First-principles data

TiN(100) (clean surface), reaction [C6H6N]* + Hf(NMe2)4 → NMe2* + [C6H6N]Hf(NMe2)3 (Hf(NMe2)4 = tetrakis(dimethylamido)hafnium) at a full inhibitor layer of aniline (bound by aniline → C6H6N* + ½ H2; 4.5 per nm²), 1.78 nm² cell, gas at 10 Pa by transition-state theory on optB88-vdW//r²SCAN+rVV10 (remark: not checked against measurements; from a constrained structure, not a true saddle; its electronic state is in doubt; the final products' energy is unknown; with estimated vibrations) => log10 of the net rate per site in s⁻¹ at 150 °C, for this reaction in the absence of competing ones -49.4, log10 of the net rate per site in s⁻¹ at 250 °C, for this reaction in the absence of competing ones -41.4, log10 of the net rate per site in s⁻¹ at 350 °C, for this reaction in the absence of competing ones -35.9
amorphous Al$_2$O$_3$ surface with an OH density of 7.2 nm⁻², reaction O-H* + Ru(tmm)(CO)3 → O-Ru(CO)3(tmm·H)* (Ru(tmm)(CO)3 = tricarbonyl(trimethylenemethane)ruthenium) at a full inhibitor layer of bis(dimethylamino)dimethylsilane (bound by SiMe2(NMe2)2 + H* → SiC4H12N* + C2H7N; 1.8 per nm²), less one molecule per cell,, 1.11 nm² cell, gas at 10 Pa by transition-state theory on r²SCAN+rVV10 (remark: not checked against measurements; no saddle was found; one patch of a glass that a learned potential made; the product can fall back, so it assumes a further step that takes 1 s; the products lie above the transition state; the slab has a lower form; with estimated vibrations) => log10 of the net rate per site in s⁻¹ at 150 °C, for this reaction in the absence of competing ones -14.3, log10 of the net rate per site in s⁻¹ at 250 °C, for this reaction in the absence of competing ones -14.2, log10 of the net rate per site in s⁻¹ at 350 °C, for this reaction in the absence of competing ones -14.2
pristine Mo(110), reaction Mo(PhEt)2 → C16H19Mo* + H* (by C-H scission; Mo(PhEt)2 = bis(ethylbenzene)molybdenum) at a full inhibitor layer of ethanol (bound by EtOH → C2H5O* + ½ H2; 5.9 per nm²), less one molecule per cell,, 1.54 nm² cell, gas at 10 Pa by transition-state theory on optB88-vdW//r²SCAN+rVV10 (remark: not checked against measurements; an unconfirmed saddle; assumes that the H is carried off; the inhibitors move aside, over an unknown barrier; the reference layer relaxed to a lower form; with estimated vibrations) => log10 of the net rate per site in s⁻¹ at 150 °C, for this reaction in the absence of competing ones -2.9, log10 of the net rate per site in s⁻¹ at 250 °C, for this reaction in the absence of competing ones -2.8, log10 of the net rate per site in s⁻¹ at 350 °C, for this reaction in the absence of competing ones -2.6
AlN(0001) with 75% of the surface Al atoms bearing NH$_2$ and 25% bearing NH$_3$, reaction MoO2Br2 → MoO2Br2* (in which the surface's N-H bond parts), 1.00 nm² cell, gas at 10 Pa by transition-state theory on optB88-vdW//r²SCAN+rVV10 (remark: r2SCAN+rVV10 missed its lab check on sticking probabilities; includes a surface proton's move; the polar slab has an unscreened field; the product can fall back, so it assumes a further step that takes 1 s; with estimated vibrations) => log10 of the net rate per site in s⁻¹ at 150 °C, for this reaction in the absence of competing ones -6.4, log10 of the net rate per site in s⁻¹ at 250 °C, for this reaction in the absence of competing ones -8.0, log10 of the net rate per site in s⁻¹ at 350 °C, for this reaction in the absence of competing ones -9.0, log10 of the net rate per site in s⁻¹ at 450 °C, for this reaction in the absence of competing ones -9.7
pristine Ru(0001), reaction HfCpCl3 → C5H4Cl3Hf* + H* (by C-H scission; HfCpCl3 = trichloro(cyclopentadienyl)hafnium) at a full inhibitor layer of aniline (bound by aniline → C6H6N* + ½ H2; 1.9 per nm²), 1.57 nm² cell, gas at 10 Pa by transition-state theory on rev-vdW-DF2//r²SCAN+rVV10 (remark: not checked against measurements; assumes that the H is carried off; with estimated vibrations) => log10 of the net rate per site in s⁻¹ at 150 °C, for this reaction in the absence of competing ones 1.2, log10 of the net rate per site in s⁻¹ at 250 °C, for this reaction in the absence of competing ones 3.4, log10 of the net rate per site in s⁻¹ at 350 °C, for this reaction in the absence of competing ones 4.0
pristine Cu(111), reaction Hf(NMe2)4 → C8H23HfN4* + H* (by C-H scission; Hf(NMe2)4 = tetrakis(dimethylamido)hafnium) at a full inhibitor layer of acetic acid (bound by AcOH → C2H3O2* + ½ H2; 6.7 per nm²), less one molecule per cell,, 1.48 nm² cell, gas at 10 Pa by transition-state theory on r²SCAN+rVV10 (remark: not checked against measurements; a product has no bond to the surface, and might desorb; assumes that the H is carried off; with estimated vibrations) => log10 of the net rate per site in s⁻¹ at 150 °C, for this reaction in the absence of competing ones -9.0, log10 of the net rate per site in s⁻¹ at 250 °C, for this reaction in the absence of competing ones -8.3, log10 of the net rate per site in s⁻¹ at 350 °C, for this reaction in the absence of competing ones -7.8
pristine W(110), reaction [C2H5O]* + HfCp2Me2 → Me* + [C2H5O]Hf(C5H5)2Me (HfCp2Me2 = bis(cyclopentadienyl)dimethylhafnium) at a full inhibitor layer of ethanol (bound by EtOH → C2H5O* + ½ H2; 6.7 per nm²), 1.48 nm² cell, gas at 10 Pa by transition-state theory on optB88-vdW//r²SCAN+rVV10 (remark: not checked against measurements; a higher saddle may lie on the way; an inhibitor lifts off the surface, over an unknown barrier; from a constrained structure, not a true saddle; includes a rearrangement of the surface; the separated products may be too high; the top may be a constrained point on the way into the layer; with estimated vibrations) => log10 of the net rate per site in s⁻¹ at 150 °C, for this reaction in the absence of competing ones -22.2, log10 of the net rate per site in s⁻¹ at 250 °C, for this reaction in the absence of competing ones -18.7, log10 of the net rate per site in s⁻¹ at 350 °C, for this reaction in the absence of competing ones -16.3
amorphous SiO$_2$ surface with an OH density of 4.1 nm⁻², reaction [CH3O3S]* + HfCp(NMe2)3 → NMe2* + [CH3O3S]Hf(C5H5)(NMe2)2 (HfCp(NMe2)3 = (cyclopentadienyl)tris(dimethylamido)hafnium) at a full inhibitor layer of methanesulfonic acid (bound by MeSO3H + OH* → CH3SO3* + H2O; 3.4 per nm²), less one molecule per cell,, 1.45 nm² cell, gas at 10 Pa by transition-state theory on rev-vdW-DF2//r²SCAN+rVV10 (remark: not checked against measurements; one patch of a glass that a learned potential made; the slab has a lower form; with estimated vibrations) => log10 of the net rate per site in s⁻¹ at 150 °C, for this reaction in the absence of competing ones -10.1, log10 of the net rate per site in s⁻¹ at 250 °C, for this reaction in the absence of competing ones -9.5, log10 of the net rate per site in s⁻¹ at 350 °C, for this reaction in the absence of competing ones -9.0
amorphous TiO$_2$ surface with an OH density of 4.1 nm⁻², reaction O-H* + HfCp2Cl2 → O-Hf(C5H5)2Cl* + HCl (HfCp2Cl2 = dichlorobis(cyclopentadienyl)hafnium), 1.46 nm² cell, gas at 10 Pa by transition-state theory on rev-vdW-DF2//r²SCAN+rVV10 (remark: this method missed its lab check on sticking probabilities; a lower path may exist; one patch of a glass that a learned potential made; the saddle covers only part of the step) => log10 of the net rate per site in s⁻¹ at 150 °C, for this reaction in the absence of competing ones 3.0, log10 of the net rate per site in s⁻¹ at 250 °C, for this reaction in the absence of competing ones 2.0, log10 of the net rate per site in s⁻¹ at 350 °C, for this reaction in the absence of competing ones 1.3, log10 of the net rate per site in s⁻¹ at 450 °C, for this reaction in the absence of competing ones 0.8
amorphous Si3N4 with 4.3 NH2 and 4.3 NH per nm², reaction [C5H7O2]* + Hf(OtBu)4 → OtBu* + [C5H7O2]Hf(OtBu)3 (Hf(OtBu)4 = tetrakis(tert-butoxo)hafnium) at a full inhibitor layer of acetylacetone (enol) (bound by Hacac + NH2* → C5H7O2* + NH3; 3.4 per nm²), less one molecule per cell,, 1.16 nm² cell, gas at 10 Pa by transition-state theory on optB88-vdW//r²SCAN+rVV10 (remark: not checked against measurements; crowded by its periodic images; from a constrained structure, not a true saddle; its edge-sharing tetrahedra may be unusually reactive; one patch of a glass that a learned potential made; the final products' energy is unknown; the slab has a lower form; with estimated vibrations) => log10 of the net rate per site in s⁻¹ at 150 °C, for this reaction in the absence of competing ones -44.6, log10 of the net rate per site in s⁻¹ at 250 °C, for this reaction in the absence of competing ones -36.8, log10 of the net rate per site in s⁻¹ at 350 °C, for this reaction in the absence of competing ones -32.0
Cu$_2$O(100) surface bearing 5.6 bridging OH groups per nm², representing the native oxide of copper, reaction O-H* + butanal → O-(butanal·H)*, 1.43 nm² cell, gas at 10 Pa by transition-state theory on rev-vdW-DF2//r²SCAN+rVV10 (remark: this method missed its lab check on sticking probabilities; the product can fall back, so it assumes a further step that takes 1 s) => log10 of the net rate per site in s⁻¹ at 150 °C, for this reaction in the absence of competing ones -9.8, log10 of the net rate per site in s⁻¹ at 250 °C, for this reaction in the absence of competing ones -8.2, log10 of the net rate per site in s⁻¹ at 350 °C, for this reaction in the absence of competing ones -8.7, log10 of the net rate per site in s⁻¹ at 450 °C, for this reaction in the absence of competing ones -9.5
amorphous HfO$_2$ surface with an OH density of 6.7 nm⁻², reaction O-H* + MoO2Cl2 → O-MoO2Cl* + HCl at a full inhibitor layer of butanethiol (bound by BuSH + OH* → C4H9S* + H2O; 3.3 per nm²), 1.19 nm² cell, gas at 10 Pa by transition-state theory on optB88-vdW//r²SCAN+rVV10 (remark: not checked against measurements; from a constrained structure, not a true saddle; one patch of a glass that a learned potential made; the top may be a constrained point on the way into the layer; with estimated vibrations) => log10 of the net rate per site in s⁻¹ at 250 °C, for this reaction in the absence of competing ones 1.0, log10 of the net rate per site in s⁻¹ at 400 °C, for this reaction in the absence of competing ones 0.6, log10 of the net rate per site in s⁻¹ at 550 °C, for this reaction in the absence of competing ones 0.4
Si(100) (2×1) reconstructed surface with every dimer atom capped by one H, reaction SnCl4 → SnCl3* + Cl* (opening one of the surface's Si-Si bonds), 1.18 nm² cell, gas at 10 Pa by transition-state theory on ωB97M-V//r²SCAN+rVV10 (remark: r2SCAN+rVV10 missed its lab check on sticking probabilities; other bonds change too; with estimated vibrations) => log10 of the net rate per site in s⁻¹ at 150 °C, for this reaction in the absence of competing ones -12.1, log10 of the net rate per site in s⁻¹ at 250 °C, for this reaction in the absence of competing ones -9.7, log10 of the net rate per site in s⁻¹ at 350 °C, for this reaction in the absence of competing ones -8.1, log10 of the net rate per site in s⁻¹ at 450 °C, for this reaction in the absence of competing ones -6.9
pristine Co(0001), reaction [C5H14NSi]* + Hf(NMe2)4 → NMe2* + [C5H14NSi]Hf(NMe2)3* (Hf(NMe2)4 = tetrakis(dimethylamido)hafnium) at a full inhibitor layer of (dimethylamino)trimethylsilane (bound by SiMe3(NMe2) → SiC5H14N* + ½ H2; 2.0 per nm²), 1.47 nm² cell, gas at 10 Pa by transition-state theory on r²SCAN+rVV10 (remark: not checked against measurements; a structure isn't fully relaxed; from a constrained structure, not a true saddle; the final products' energy is unknown; with estimated vibrations) => log10 of the net rate per site in s⁻¹ at 150 °C, for this reaction in the absence of competing ones -24.0, log10 of the net rate per site in s⁻¹ at 250 °C, for this reaction in the absence of competing ones -20.5, log10 of the net rate per site in s⁻¹ at 350 °C, for this reaction in the absence of competing ones -18.0
4H-SiC(0001), with one OH on each top Si atom, reaction O-H* + Ru(tmm)(CO)3 → O-Ru(CO)3(tmm·H)* (Ru(tmm)(CO)3 = tricarbonyl(trimethylenemethane)ruthenium), 0.98 nm² cell, gas at 10 Pa by transition-state theory on HSE06-D3(BJ)//r²SCAN+rVV10 (remark: r2SCAN+rVV10 missed its lab check on sticking probabilities; on the hexagonally stacked one of this polytype's two terraces; the product can fall back, so it assumes a further step that takes 1 s; with estimated vibrations) => log10 of the net rate per site in s⁻¹ at 150 °C, for this reaction in the absence of competing ones -21.9, log10 of the net rate per site in s⁻¹ at 250 °C, for this reaction in the absence of competing ones -20.2, log10 of the net rate per site in s⁻¹ at 350 °C, for this reaction in the absence of competing ones -19.0, log10 of the net rate per site in s⁻¹ at 450 °C, for this reaction in the absence of competing ones -18.1
amorphous Ta$_2$O$_5$ surface with an OH density of 4.7 nm⁻², reaction O-H* + Hf(NMe2)4 → O-Hf(NMe2)3* + HNMe2 (Hf(NMe2)4 = tetrakis(dimethylamido)hafnium) at a full inhibitor layer of butylphosphonic acid (bound by BuPO3H2 + OH* → PC4H10O3* + H2O; 4.7 per nm²), less one molecule per cell,, 1.27 nm² cell, gas at 10 Pa by transition-state theory on HSE06-D3(BJ)//r²SCAN+rVV10 (remark: not checked against measurements; a lower path may exist; from a constrained structure, not a true saddle; one patch of a glass that a learned potential made; the final products' energy is unknown; the reference layer relaxed to a lower form; the slab has a lower form; with estimated vibrations) => log10 of the net rate per site in s⁻¹ at 150 °C, for this reaction in the absence of competing ones -53.7, log10 of the net rate per site in s⁻¹ at 250 °C, for this reaction in the absence of competing ones -44.3, log10 of the net rate per site in s⁻¹ at 350 °C, for this reaction in the absence of competing ones -37.9
clean C54-TiSi$_2$(001), reaction HfCp2Me2 → Hf(C5H5)Me2* + C5H5* (HfCp2Me2 = bis(cyclopentadienyl)dimethylhafnium), 1.57 nm² cell, gas at 10 Pa by transition-state theory on r²SCAN+rVV10 (remark: this method missed its lab check on sticking probabilities; a lower, reacted state exists; other bonds change too; the product can fall back, so it assumes a further step that takes 1 s; the saddle may be that of another motion; the slab has a lower form) => log10 of the net rate per site in s⁻¹ at 150 °C, for this reaction in the absence of competing ones 4.1, log10 of the net rate per site in s⁻¹ at 250 °C, for this reaction in the absence of competing ones 4.1, log10 of the net rate per site in s⁻¹ at 350 °C, for this reaction in the absence of competing ones 3.8, log10 of the net rate per site in s⁻¹ at 450 °C, for this reaction in the absence of competing ones 1.4
native oxide of tungsten, modeled as amorphous WO$_3$ with 4.1 OH per nm², reaction O-H* + Ru(EtCp)(NC4H4) → O-Ru(NC4H4)* + EtCpH (Ru(EtCp)(NC4H4) = (ethylcyclopentadienyl)(pyrrolyl)ruthenium), 1.46 nm² cell, gas at 10 Pa by transition-state theory on r²SCAN+rVV10 (remark: this method missed its lab check on sticking probabilities; a lower path may exist; one patch of a glass that a learned potential made; with estimated vibrations) => log10 of the net rate per site in s⁻¹ at 150 °C, for this reaction in the absence of competing ones -13.0, log10 of the net rate per site in s⁻¹ at 250 °C, for this reaction in the absence of competing ones -8.4, log10 of the net rate per site in s⁻¹ at 350 °C, for this reaction in the absence of competing ones -6.7, log10 of the net rate per site in s⁻¹ at 450 °C, for this reaction in the absence of competing ones -5.5